neutral Sn atom interacting with a neutral Ir atom in vacuum, lowest electronic state found, classical scattering by the repulsive part of the potential, by centre-of-mass energy by scalar-relativistic ωB97M-V (remark: not checked against measurements) → momentum-transport cross section for collisions at 100 eV 5.61 Å², momentum-transport cross section for collisions at 300 eV 3.70 Å², momentum-transport cross section for collisions at 1000 eV 2.14 Å², momentum-transport cross section for collisions at 3000 eV 1.21 Å²
neutral Si atom interacting with a neutral Re atom in vacuum, lowest electronic state found, classical scattering by the repulsive part of the potential, by centre-of-mass energy by scalar-relativistic CCSD(T) (remark: not checked against measurements; less sure, as one determinant describes the pair poorly) → momentum-transport cross section for collisions at 100 eV 3.95 Å², momentum-transport cross section for collisions at 300 eV 2.43 Å²
neutral Ne atom interacting with a neutral Zr atom in vacuum, lowest electronic state found, classical scattering by the repulsive part of the potential, by centre-of-mass energy by scalar-relativistic ωB97M-V (remark: not checked against measurements) → momentum-transport cross section for collisions at 100 eV 3.09 Å², momentum-transport cross section for collisions at 300 eV 1.77 Å², momentum-transport cross section for collisions at 1000 eV 0.896 Å², momentum-transport cross section for collisions at 3000 eV 0.407 Å²
an isolated pair of neutral Be and Au atoms, lowest electronic state found, classical scattering by the repulsive part of the potential, by centre-of-mass energy by scalar-relativistic ωB97M-V (remark: not checked against measurements) → momentum-transport cross section for collisions at 100 eV 2.51 Å², momentum-transport cross section for collisions at 300 eV 1.42 Å², momentum-transport cross section for collisions at 1000 eV 0.658 Å², momentum-transport cross section for collisions at 3000 eV 0.290 Å²